compound & symmetry & case & theory & remark & result \\
\hline
ordered YRh2Al0.5Ga1.5 & Amm2 & - & PET-MAD-S 1.6 (machine-learned potential) & - & transverse speed of sound in a polycrystal 2.494 km/s; elastic Debye temperature 320.3 K \\
GaIn3N3Sb & Pm & - & DFT-PBEsol & - & lowest optical phonon at the zone centre (negative if imaginary) 55.77 cm⁻¹ \\
RhMnHf2 & P4/mmm & +0.8% [110] uniaxial strain & DFT-r2SCAN & - & lowest optical phonon at the zone centre (negative if imaginary) 83.05 cm⁻¹ \\
CuAuSc & P4/mmm & - & DFT-r2SCAN & - & density of states within about 0.4 eV of the Fermi level 0.334 states/eV per atom; highest zone-centre vibration of the computed cell 264.5 cm⁻¹ \\
NbSe4 & P4/mcc & - & DFT-PBEsol & - & density of states within about 0.2 eV of the Fermi level 0.265 states/eV per atom; shear modulus (Hill average) 37.51 GPa; Young's modulus (Hill average) 91.91 GPa; elastic constant C11 124.8 GPa; elastic constant C12 27.48 GPa; elastic constant C13 15.73 GPa \\
AlBP2 & P-4m2 & -0.5% equibiaxial strain in (001) & DFT-HSE06 & - & theoretical smallest direct gap 1.582 eV \\
KBTiO4 & I-4 & - & PET-OMat-S (machine-learned potential) & doubtful: the cell is unstable against strain in DFT & shear modulus (Hill average) 23.81 GPa; Young's modulus (Hill average) 62.41 GPa; elastic constant C11 116.3 GPa; elastic constant C12 11.62 GPa; elastic constant C13 32.83 GPa; elastic constant C33 107.8 GPa \\
Cr2MnMo3V6 & Cmmm & +1.2% [010] uniaxial strain & DFT-r2SCAN & - & lowest optical phonon at the zone centre (negative if imaginary) 149.1 cm⁻¹ \\
MoF2Cl2 & P2/c & at 4.5 GPa & vdW-DF2 & - & net magnetic moment 0.40 μB/atom \\
AgAuCaMg & F-43m & - & DFT-PBEsol & - & density of states within about 0.2 eV of the Fermi level 0.461 states/eV per atom; mean Fermi velocity 8.156 10⁵ m/s; shear modulus (Hill average) 16.07 GPa; Young's modulus (Hill average) 44.37 GPa; elastic constant C11 80.41 GPa; elastic constant C12 52.89 GPa \\
Ga3Tl3S3Te2Se & P31m & - & DFT-r2SCAN & doubtful: it includes the strain energy of another functional's geometry & formation energy -0.33 eV/atom \\
Bi3SbO2Se4 & Cm & - & r2SCAN+D3(BJ)-ATM & - & mean electron effective mass 0.31 m_e \\
TiGeO4 & Pmn21 & - & DFT-r2SCAN & - & lowest optical phonon at the zone centre (negative if imaginary) 108.2 cm⁻¹ \\
Zn2Pd4YCa & P-6m2 & - & DFT-r2SCAN & - & density of states within about 0.2 eV of the Fermi level 0.380 states/eV per atom \\
ordered Mg0.5Zn0.5O & Pmc21 & - & r2SCAN+D3(BJ)-ATM & - & lowest optical phonon at the zone centre (negative if imaginary) 98.66 cm⁻¹; mean electronic relative permittivity 3.382; long-wavelength refractive index (mean over directions) 1.839 \\
La3NOSeS & Cm & - & DFT-r2SCAN & - & volume 23.7 Å³/atom \\
AuSr2P & Fm-3m & - & PBEsol0 & - & theoretical smallest direct gap 1.794 eV \\
ordered Sn0.5Ge0.5S0.75Se0.25 & Cm & biaxially strained by +2% in the (001) plane, cell otherwise fixed & DFT (LDA) & - & energy relative to the unstrained cell 6.575 meV/atom; mean in-plane stress, positive in tension 2.287 GPa \\
Ca4BiTeSBr & I-4m2 & - & rVV10 & - & theoretical smallest direct gap 1.127 eV \\
AlAu2Zn & P4/mmm & - & rMS-RPBEl & - & density of states within about 0.2 eV of the Fermi level 0.224 states/eV per atom; mean Fermi velocity 13.08 10⁵ m/s \\
ordered ZrAgAl0.75Ga0.25 & Imm2 & - & DFT-r2SCAN & - & density 7.073 g/cm³; mean distance to the nearest neighbour 2.739 Å; lattice constant a 4.503 Å; lattice constant b 12.66 Å; lattice constant c 7.800 Å; mean distance from Al to its 3 nearest neighbours 2.597 Å \\
Ag5Mg & R32 & - & DFT-r2SCAN & - & density 8.954 g/cm³; mean distance to the nearest neighbour 2.899 Å; lattice constant a 5.038 Å; lattice constant c 14.27 Å; mean distance from the Mg site to its 12 nearest neighbours 2.911 Å \\
Ca2SrI6 & P-62m & - & WC & - & lowest optical phonon at the zone centre (negative if imaginary) -66.88 cm⁻¹ \\
AlGa3GeSb2Te & Cm & - & DFT-HSE06 & - & mean distance from Ga to its 4 nearest neighbours 2.634 Å; mean distance from Al to its 4 nearest neighbours 2.630 Å \\